{"formula": "Ti2W3Re2Os", "sg": "R-3m", "case": "(10-10) surface", "xc": "r²SCAN", "work function [eV]": 4.11}
{"formula": "chalcopyrite BeSnAs2", "xc": "Boltzmann equation in r²SCAN", "share of the lattice thermal conductivity that is tunnelling between modes at 300 K by the Boltzmann equation in r2SCAN [%]": 0.40, "ratio of the best direction's lattice thermal conductivity to the worst's at 300 K by the Boltzmann equation in r2SCAN": 1.11, "lattice thermal conductivity in its worst direction at 300 K by the Boltzmann equation in r2SCAN [W/(m K)]": 24.05, "mean width of the phonons, as a share of their frequency, at 300 K by the Boltzmann equation in r2SCAN [%]": 0.27, "mean lattice thermal conductivity in r2SCAN at 300 K [W/(m K)]": 25.8}
{"formula": "Sr2YO3", "sg": "Immm, no. 71", "xc": "r²SCAN+rVV10, for the best-conducting or the mean polarisation", "photon energy at which transitions between bands give an ε2 of 1 for the best-conducting or the mean polarisation [eV]": 5.21, "energy of the lowest plasmon for the best-conducting or the mean polarisation [eV]": 2.36}
{"formula": "Hf3Zr3Cu2Au", "sg": "I4mm, no. 107", "xc": "r²SCAN", "bulk modulus [GPa]": 125}
{"formula": "Mg3Ni20B6", "sg": "Fm-3m", "xc": "GGA-PBEsol", "bulk modulus [GPa]": 217}
{"formula": "Rb3KLi2Fe2F12", "sg": "R3m, no. 160", "xc": "r²SCAN", "volume [Å³ per atom]": 14.0}
{"formula": "CuGa(CN)4", "sg": "P-43m, no. 215", "xc": "r²SCAN+D4", "net moment [μB per atom]": 0.00}
{"formula": "ZrTi2", "sg": "C2/m, no. 12", "case": "(4 0 1) facet", "xc": "r²SCAN", "surface energy [J/m²]": 1.94}
{"formula": "Sr8Zr2Ta19Fe19Co2Sb21S8", "sg": "P3m1, no. 156", "xc": "r²SCAN", "volume [Å³ per atom]": 19.4}
{"formula": "LiCuCl4", "sg": "P2_1/c, no. 14", "xc": "r²SCAN+U+rVV10", "volume [Å³ per atom]": 20.2}
{"formula": "tantalum disulfide", "sg": "P2_1/m, no. 11", "lab value": "TaS2 (phase not stated): density 6.86 g/cm³", "xc": "rev-vdW-DF2", "density [g/cm³]": 7.02, "energy above competing phases [meV/atom]": 16, "states at Fermi level [per eV per atom]": 0.31}
{"formula": "Ca2PtInGaAs3", "sg": "P-6m2, no. 187", "case": "(11-20) facet", "xc": "r²SCAN+rVV10", "work function [eV]": 4.25}